Simulation summary

DFT (r2SCAN) gives La as a dilute alloying solute in rhombohedral scandium titanium nitride ScTiN₂ [R-3m] a solution energy of La on the Sc site of 0.61 eV, a heat of solution of lanthanum on the scandium sublattice at the solubility limit of 2.65 eV and a volume change per La atom substituting for Sc of 13.5 Å3.